First-principles data

Fe5Ni7 [Cmmm] / PBEsol / bulk modulus 212 GPa
NbMoTe4 [Amm2] / vdW-DF-C09 / density of states within about 0.2 eV of the Fermi level 0.605 states/eV per atom